Computed values

According to r²SCAN+D4, the (100) surface plane of Zn2MgTe3 (space group I-4m2) (10.9 Å slab) has a surface energy γ of 0.42 J m⁻².

At the r²SCAN+rVV10 level, the (101) surface of Zr4CuGa (space group P4/mcc) (4.1 Å film) shows a surface energy γ of 1.93 J m⁻².

According to HSE, the (100) surface plane of SnInPd3 (space group C2/m) (9.7 Å slab) (remark: doubtful: it includes the strain energy of another functional's geometry) has a surface energy γ of 0.89 J m⁻².

According to r²SCAN, the (010) surface plane of YbNi (space group Pnma) (11.7 Å slab) has a surface energy γ of 1.24 J m⁻².

According to GGA-PBEsol, the (11-20) surface of CsRbHCl (space group R3m) (9.1 Å film) has a surface energy γ of 0.21 J m⁻².

At the r²SCAN level, the (100) surface plane of Bi2AuSr (space group P4/nmm) (9.5 Å slab) shows a surface energy γ of 0.41 J m⁻².

According to optB88-vdW, the (110) surface plane of Ca8Sr4Ba (space group C2/m) (15.5 Å slab) (remark: doubtful: it includes the strain energy of another functional's geometry) has a surface energy γ of 0.52 J m⁻².

At the HSE level, the (100) surface plane of AlZn2Pt5 (space group Pbam) (8.1 Å slab) (remark: doubtful: it includes the strain energy of another functional's geometry) shows a surface energy γ of 1.91 J m⁻².

According to GGA-PBEsol, the (10-10) surface plane of Al3In2RhY3 (space group P-62m) (6.2 Å slab) has a surface energy γ of 1.30 J m⁻².

At the BLYP level, the (110) surface of MgNi2Al (space group Fm-3m) (6.2 Å film) (remark: doubtful: it includes the strain energy of another functional's geometry) shows a surface energy γ of 0.85 J m⁻².

According to r²SCAN+SOC, the (111) surface plane of SnZr3 (space group Pm-3m) (15.3 Å slab) (remark: doubtful: it includes the strain energy of another functional's geometry) has a surface energy γ of 1.45 J m⁻².

At the HSE level, the (101) surface plane of MnHf2B2 (space group P4/mbm) (4.4 Å slab) (remark: doubtful: it includes the strain energy of another functional's geometry) shows a surface energy γ of 3.30 J m⁻².

According to HSE, the (010) surface of HfZrW2C4 (space group C2/m) (7.9 Å film) (remark: doubtful: it includes the strain energy of another functional's geometry) has a surface energy γ of 3.15 J m⁻².

According to HSE03, the (11-20) surface plane of AlRbPH (space group P63mc) (4.0 Å slab) (remark: doubtful: it includes the strain energy of another functional's geometry) has a surface energy γ of 0.40 J m⁻².

At the r²SCAN+rVV10 level, the (101) surface plane of TiMg (space group P4/nmm) (10.9 Å slab) shows a surface energy γ of 1.60 J m⁻².

At the MACE-MPA-0 (machine-learned potential) level, the (11-20) surface plane of AlHgSCl (space group P3m1) (5.4 Å slab) shows a surface energy γ of 0.12 J m⁻².

At the HSE12s level, the (10-11) surface plane of Sn6AuPd8 (space group R-3) (12.4 Å slab) (remark: doubtful: it includes the strain energy of another functional's geometry) shows a surface energy γ of 1.09 J m⁻².

According to DFT-LDA, the (110) surface plane of RhIrGe4 (space group I41/amd) (4.2 Å slab) (remark: doubtful: it includes the strain energy of another functional's geometry) has a surface energy γ of 1.30 J m⁻².

At the SevenNet-l3i5 (machine-learned potential) level, the (10-10) surface plane of Sn4Cu3Au (space group P-3m1) (3.6 Å slab) shows a surface energy γ of 0.43 J m⁻².

According to MACE-MPA-0 (machine-learned potential), the (010) surface plane of calcium metaniobate (space group C2/m) (7.6 Å slab) has a surface energy γ of 0.78 J m⁻².

At the SG4 level, the (10-11) surface plane of Cu8Ag (space group R-3) (3.8 Å slab) (remark: doubtful: it includes the strain energy of another functional's geometry) shows a surface energy γ of 1.93 J m⁻².

According to r²SCAN+SOC, the (100) surface plane of RbCl2 (space group I4/mmm) (4.5 Å slab) (remark: doubtful: it includes the strain energy of another functional's geometry) has a surface energy γ of 0.21 J m⁻².

According to GGA-PBEsol, the (010) surface of In3GaP3Sb (space group Amm2) (16.7 Å film) has a surface energy γ of 0.71 J m⁻².

At the GGA-PBEsol level, the (010) surface of GaAl4P4As (space group Cm) (7.8 Å film) shows a surface energy γ of 0.91 J m⁻².